Calculated properties

| compound | space group | theory | result |
|---|---|---|---|
| Cu2Ni3Se8 | C2/m | r²SCAN+rVV10 | mass density 6.57 g/cm³; energy above the lowest-energy combination of other phases 43 meV atom⁻¹; E_coh 3.69 eV atom⁻¹; DOS at the Fermi level 0.40 per eV per atom |
| ordered AuIn0.5Ga0.5(0 0 1) surface | P2_1/m | r2SCAN | work function 4.15 eV |
| osarsite (OsAsS) | - | r²SCAN+rVV10 | bulk modulus 190 GPa |
| SrY2Te4 | P2/m | r²SCAN+rVV10 | magnetic moment per atom 0.00 μB/atom |